| Crystal | Symmetry | Functional | Remark | Energy of mixing from InGaAs2 and InGaP2 in the R3m structure [meV/atom] |
|---|---|---|---|---|
| In3Ga3AsP5 | Cm | GGA-PBE | doubtful: it includes the strain energy of another functional's geometry | 10.75 |